Co₃Pt₂Cu (No. 12) was studied in EAM (force field) (remark: without LO-TO splitting), where its highest zone-center phonon frequency equals 282 cm⁻¹. Within PBEsol, La₄In₂O (No. 139) is found to have a volume of 29 Å³ per atom. VNi₂Al (No. 225) was studied in PBEsol, where its formation energy equals -0.4 eV per atom. Within HSE06, CsCaBiBr6 (P-31m) is found to have a formation energy of -1.6 eV per atom. Within PBEsol+DMFT, Hf₃NbCN₃ (No. 38) (-1% biaxial strain in the (001) plane) is found to have a largest lasting moment of a d shell in the paramagnet of 0.124 μB, a largest instantaneous moment of a d shell of 1.628 μB and a mass enhancement of the quasiparticles of 1.066. Os₂Al₃Ga (No. 5) was studied in AM05, where its hole mass (harmonic mean over directions) equals 0.187 m_e. PtNi (No. 59) (+2% uniaxial strain along [001], other dimensions held) was studied in PBEsol, where its energy relative to the unstrained cell equals 5.744 meV/atom and its uniaxial stress, positive in tension equals 6.783 GPa. Within PBEsol+SOC, NpAlGa (No. 191) (+3.6% biaxial strain in the (0001) plane, other dimensions held) is found to have a density of states within about 0.4 eV of the Fermi level of 1.350 states/eV per atom, a largest spin moment on one atom of 3.397 μB and a largest orbital moment on one atom, in size of 2.644 μB. Within PBEsol, MgZn5Se4Te2 (P31m) is found to have a hole mass (harmonic mean over directions) of 0.264 m_e. WGa₁₂ (No. 204) was studied in SevenNet-l3i5 (machine-learned potential), where its shear modulus (Hill average) equals 10.29 GPa, its Young's modulus (Hill average) equals 29.05 GPa, its elastic constant C11 equals 65.96 GPa, its elastic constant C12 equals 49.98 GPa, its elastic constant C44 equals 12.18 GPa and its Poisson's ratio (Hill average) equals 0.412. Within LDA, Al6Si5 (R-3c) (+2% uniaxial strain along [0001], other dimensions held) is found to have a theoretical band gap of 0.4 eV. Within PBEsol+DMFT, MnAl6Sn2 (P-62m) is found to have a largest lasting moment of a d shell in the paramagnet of 0.571 μB, a largest instantaneous moment of a d shell of 1.907 μB and a mass enhancement of the quasiparticles of 1.711. Mn₂FeCoP₄ (No. 82) was studied in BEEF-vdW, where its density of states within about 0.2 eV of the Fermi level equals 0.802 states/eV per atom, its spin polarisation near the Fermi level equals -29.66 % and its largest spin moment on one atom equals 1.585 μB. Sc4PdPt2Ga (R-3m) was studied in MACE-MPA-0 (machine-learned potential) (remark: without LO-TO splitting), where its highest zone-center phonon frequency equals 215 cm⁻¹. SiC₂N₄ (No. 224) was studied in DD-PBE0, where its onset of strong absorption (10 per μm) equals 7.628 eV, its reflectance at 589 nm equals 4.284 %, its refractive index at 589 nm equals 1.522, its extinction coefficient at 589 nm equals 0.000, its refractive index at 193 nm equals 1.808 and its extinction coefficient at 193 nm equals 0.000. Within BEEF-vdW, RhIn₂ (No. 225) is found to have a formation energy of -0.3 eV per atom.